DFT results

- RbKCl2F2 (Cmcm): r²SCAN+rVV10 (remark: doubtful) hole mass (harmonic mean over directions) 3.066 m_e
- Al2InGaPSb3 (No. 38): vdW-DF2 volume 32 Å³/atom
- In5PAs2Sb2 (No. 12): r2SCAN lattice constant a 13.71 Å, lattice constant b 4.054 Å, lattice constant c 10.34 Å, density 6.719 g/cm³, mean distance to the nearest neighbour 2.821 Å, β of the conventional cell 120.9 °
- CdRh2 (No. 227): r2SCAN density 10.88 g/cm³, mean distance to the nearest neighbour 2.729 Å, lattice constant a 7.298 Å, mean distance from the Cd site to its 16 nearest neighbours 3.059 Å
- Cr3Si-type Ti3Pt: TM calculated band gap 0.0 eV; vs lab value: band gap 0 eV (A15, a metal, no gap)
- TaVMoCu (No. 216): SCAN density of states within about 0.2 eV of the Fermi level 0.608 states/eV per atom, mean Fermi velocity 3.129 10⁵ m/s, spin polarisation near the Fermi level -36.82 %, largest spin moment on one atom 1.205 μB
- TiNbSi (P4/nmm): r2SCAN density of states within about 0.2 eV of the Fermi level 0.522 states/eV per atom
- W2Nb (No. 63), (100)-plane biaxial strain: +1.2%: PBEsol (remark: without LO-TO splitting) highest zone-center phonon frequency 251 cm-1
- HfPtSSe3 (No. 156), P = 1.5 GPa: rVV10 calculated band gap 0.0 eV
- Hf2Ge (No. 140), (001)-plane biaxial strain: -2%: r2SCAN lowest optical phonon at the zone centre (negative if imaginary) 96.69 cm⁻¹
- CaRu2SiP (No. 107): PET-OMat-S (machine-learned potential) lowest optical phonon at the zone centre (negative if imaginary) 161.4 cm⁻¹
- BaAg2SiS2Te2 (No. 5): SevenNet-l3i5 (machine-learned potential) (remark: without LO-TO splitting) highest zone-center phonon frequency 511 cm-1
- C15 NbCr2 (Fd-3m): PET-OMAD-S (machine-learned potential) (remark: without LO-TO splitting) highest zone-center phonon frequency 356 cm-1
- PoTe3Cl4 (No. 8): r²SCAN+D3(BJ) formation energy -0.5 eV/atom
- Na2NiO2 (No. 166): PBEsol formation energy -0.9 eV/atom
- Rb2InBi (No. 63), in the Rb2AuBi lattice: PBEsol lowest optical phonon at the zone centre (negative if imaginary) -62.71 cm⁻¹
- BaTaN2 (No. 166): HSE06 formation energy -0.9 eV/atom
- hexagonal-diamond Ge, (11-20)-plane biaxial strain: +1.2%: SevenNet-l3i5 (machine-learned potential) lowest optical phonon at the zone centre (negative if imaginary) 65.60 cm⁻¹
- InGa2N2As (No. 156), biaxially strained by +3.6% in the (10-10) plane, cell otherwise fixed: SevenNet-l3i5 (machine-learned potential) energy relative to the unstrained cell 26.75 meV/atom, mean in-plane stress, positive in tension 6.520 GPa
- Ba3CaTe4 (No. 65), (001)-plane biaxial strain: +1%: r2SCAN volume 42 Å³/atom
- BiAlO3 (R-3c): HSE06+BSE refractive index at 589 nm with excitons 2.748
- AlB4N5 (No. 119), (001)-plane biaxial strain: -0.75%: HSE06 calculated band gap 4.6 eV
- GeSi3 (No. 148), (0001)-plane biaxial strain: -0.5%: PBEsol calculated band gap 0.0 eV
- Cd5S2Te3 (No. 119): TASK calculated band gap 1.9 eV
- Pt2AgCu3 (No. 123): MACE-MPA-0 (machine-learned potential) (remark: without LO-TO splitting) highest zone-center phonon frequency 200 cm-1
- ZnNi2AuN (No. 123), in the MgNi2AuN lattice: PBEsol+DMFT largest lasting moment of a d shell in the paramagnet 0.101 μB, largest instantaneous moment of a d shell 1.034 μB, mass enhancement of the quasiparticles 1.424
- NbNi2Si2 (No. 139): HSE06 elastic constant C33 341.5 GPa, elastic constant C44 99.58 GPa, Poisson's ratio (Hill average) 0.303, longitudinal speed of sound in a polycrystal 6.978 km/s, transverse speed of sound in a polycrystal 3.707 km/s, elastic Debye temperature 529.2 K
- YCo3B2 (No. 191): PET-OMat-S (machine-learned potential) (remark: without LO-TO splitting) highest zone-center phonon frequency 599 cm-1
- Hf2In2N (No. 166), P = 4 GPa: PBEsol (remark: without LO-TO splitting) highest zone-center phonon frequency 561 cm-1
- KNa3Se2 (P-4m2): HSE06 calculated band gap 3.0 eV
- Na2TaBiO6 (No. 225): HSE06 calculated smallest direct gap 2.577 eV
- Mo4SiGe (No. 97): PET-MAD-S 1.6 (machine-learned potential) volume 15 Å³/atom